First-principles data

formula; space group; method; calculated electronic band gap [eV]
Ba24MgZr5O36; P-1; r2SCAN0; 2.57